First-principles data

HgSiN2 (space group P-6m2) by DFT (LDA) (remark: doubtful: it includes the strain energy of another functional's geometry) -> formation energy 0.89 eV per atom
ZrTiSi2 (space group Pmn21), +1% biaxial strain in the (001) plane by MACE-MPA-0 (machine-learned potential) -> elastic strain energy 3.230 meV per atom, mean in-plane normal stress in the tension-positive convention 3.140 GPa
IrCu2Al (space group R3m) by PET-OMat-S (machine-learned potential) -> bulk modulus K 177 GPa
Cd4SSeTe2 (space group P3m1), +1.5% biaxial strain in the (0001) plane by DFT-r2SCAN -> elastic strain energy 2.842 meV per atom, mean in-plane normal stress in the tension-positive convention 1.096 GPa